DFT results

formula & system & method & remark & initial-state O 1s binding-energy shift (relative to its element's mean in the defect-free film) [eV] & initial-state O 1s binding-energy shift (relative to the same atom without the defect) [eV] \\
\hline
underdense amorphous InGaZnO$_{4}$ of density 5.24 g/cm³ & O atom (bonded to 2 In and 1 Ga; 2.09 Å from the defect) at interstitial H (charge -1; as a hydroxyl; nearest metals Zn at 2.7 Å, In at 2.7 Å, Ga at 3.0 Å, Ga at 3.1 Å and In at 3.2 Å) & r²SCAN & not checked against measurements; a learned potential made the glass; metals trap two of the electrons, and in HSE06 such forms are almost never as stable as charge +1; includes a lasting rearrangement of the glass; without the cell's charged background, about 0.2 eV higher per unit of positive charge; with the core hole its sign may differ & 0.20 & 0.37 \\
amorphous Ga-Zn-O with Ga:Zn = 2:1 & O atom (bonded to 2 Ga and 1 Zn; to 2 Ga and 2 Zn without the defect; 2.49 Å from the defect) at interstitial H (charge +1; as a hydroxyl; nearest metals Zn at 2.2 Å, Zn at 2.4 Å, Zn at 2.5 Å, Ga at 2.7 Å and Zn at 2.9 Å) & r²SCAN & not checked against measurements; a learned potential made the glass; without the cell's charged background, about 0.2 eV higher per unit of positive charge; with the core hole its sign may differ & 0.06 & -0.01 \\
amorphous Ga-Zn oxide (Ga:Zn = 1:5) & O atom (bonded to 4 Zn; 3.39 Å from the defect) at interstitial H (charge -1; as a hydroxyl; nearest metals Zn at 2.4 Å, Zn at 2.4 Å, Zn at 2.6 Å, Zn at 2.6 Å and Zn at 2.7 Å) & r²SCAN & not checked against measurements; a learned potential made the glass; metals trap two of the electrons, and in HSE06 such forms are almost never as stable as charge +1; includes a lasting rearrangement of the glass; without the cell's charged background, about 0.2 eV higher per unit of positive charge; with the core hole its sign may differ & 0.12 & 0.25 \\
amorphous indium gallium zinc oxide with an atomic ratio of In:Ga:Zn = 4:2:3 & O atom (bonded to 3 In and 1 Ga; 3.33 Å from the defect) at an O vacancy (charge 0; the missing O was bonded to 2 In and 2 Zn; nearest metals In at 1.7 Å, In at 2.2 Å, Zn at 2.2 Å, Zn at 2.6 Å and In at 3.4 Å) & r²SCAN & not checked against measurements; a learned potential made the glass; with the core hole its sign may differ & 0.14 & -0.23 \\
amorphous indium gallium zinc oxide with an atomic ratio of In:Ga:Zn = 1:1:4 & O atom (bonded to 1 Ga and 3 Zn; 2.84 Å from the defect) at an O vacancy (charge +2; the missing O was bonded to 1 In, 1 Ga and 2 Zn; nearest metals Ga at 2.0 Å, Zn at 2.1 Å, Zn at 2.6 Å, In at 2.7 Å and Zn at 3.2 Å) & r²SCAN & not checked against measurements; a learned potential made the glass; includes a lasting rearrangement of the glass; without the cell's charged background, about 0.2 eV higher per unit of positive charge; with the core hole its sign may differ & 0.07 & 0.03 \\
a-Ga$_{2}$O$_{3}$ & O atom (bonded to 3 Ga; 3.35 Å from the defect) at interstitial H (charge -1; as a hydroxyl; nearest metals Ga at 2.4 Å, Ga at 2.7 Å, Ga at 2.8 Å, Ga at 2.9 Å and Ga at 3.1 Å) & r²SCAN & not checked against measurements; a learned potential made the glass; metals trap two of the electrons, and in HSE06 such forms are almost never as stable as charge +1; without the cell's charged background, about 0.2 eV higher per unit of positive charge; with the core hole its sign may differ & 0.06 & 0.06 \\
amorphous indium gallium zinc oxide with an atomic ratio of In:Ga:Zn = 3:2:1 & O atom (bonded to 2 In and 1 Ga; 3.32 Å from the defect) at an O vacancy (charge +2; the missing O was bonded to 3 In and 1 Ga; nearest metals In at 2.1 Å, In at 2.5 Å, In at 2.5 Å, Ga at 2.8 Å and Ga at 3.7 Å) & r²SCAN & not checked against measurements; a learned potential made the glass; without the cell's charged background, about 0.2 eV higher per unit of positive charge; with the core hole its sign may differ & -0.26 & 0.02 \\
amorphous In-Zn oxide (In:Zn = 1:1) & O atom (neighbours Zn at 1.91 Å (which has 4 O), Zn at 1.93 Å (3 O), In at 2.19 Å (5 O), In at 2.41 Å (6 O); 3.43 Å from the defect) at an O vacancy (charge +2; the missing O was bonded to 2 In and 1 Zn; nearest metals In at 2.0 Å, In at 2.1 Å, Zn at 2.8 Å, Zn at 3.3 Å and Zn at 3.5 Å) & r²SCAN & not checked against measurements; a learned potential made the glass; without the cell's charged background, about 0.2 eV higher per unit of positive charge; with the core hole its sign may differ & 0.51 & 0.45 \\
amorphous In-Ga-Zn oxide (In:Ga:Zn = 4:1:1) & O atom (bonded to 3 In; to 3 In and 1 Ga without the defect; 3.67 Å from the defect) at interstitial H (charge -1; as a hydroxyl; nearest metals In at 2.5 Å, Zn at 2.6 Å, In at 2.7 Å, In at 2.7 Å and In at 3.0 Å) & r²SCAN & not checked against measurements; a learned potential made the glass; it may ionize in a larger cell; metals trap two of the electrons, and in HSE06 such forms are almost never as stable as charge +1; without the cell's charged background, about 0.2 eV higher per unit of positive charge; with the core hole its sign may differ & -0.42 & -0.45 \\
amorphous In-Ga-O with In:Ga = 1:1 & O atom (bonded to 2 In and 1 Ga; 2.23 Å from the defect) at interstitial H (charge +1; as a hydroxyl; nearest metals Ga at 2.5 Å, Ga at 2.6 Å, In at 2.7 Å, In at 3.0 Å and In at 3.0 Å) & r²SCAN & not checked against measurements; a learned potential made the glass; without the cell's charged background, about 0.2 eV higher per unit of positive charge; with the core hole its sign may differ & 0.01 & 0.27 \\
amorphous indium gallium zinc oxide with an atomic ratio of In:Ga:Zn = 2:1:2 & O atom (bonded to 1 In and 2 Ga; 2.92 Å from the defect) at an O vacancy holding one H (charge +1; as H on metal; the missing O was bonded to 1 In, 1 Ga and 1 Zn; nearest metals Ga at 1.8 Å, Zn at 1.9 Å, In at 2.2 Å, In at 3.5 Å and Ga at 3.5 Å) & r²SCAN & not checked against measurements; a learned potential made the glass; without the cell's charged background, about 0.2 eV higher per unit of positive charge; with the core hole its sign may differ & 0.27 & 0.12 \\
amorphous In-Ga-O with In:Ga = 1:2 & O atom (bonded to 1 In and 2 Ga; 3.02 Å from the defect) at interstitial H (charge -1; as H on metal; nearest metals Ga at 1.5 Å, Ga at 2.2 Å, Ga at 2.8 Å, Ga at 3.1 Å and Ga at 3.7 Å) & r²SCAN & not checked against measurements; a learned potential made the glass; usually not the lowest form at this charge; includes a lasting rearrangement of the glass; without the cell's charged background, about 0.2 eV higher per unit of positive charge; with the core hole its sign may differ & -0.17 & -0.28 \\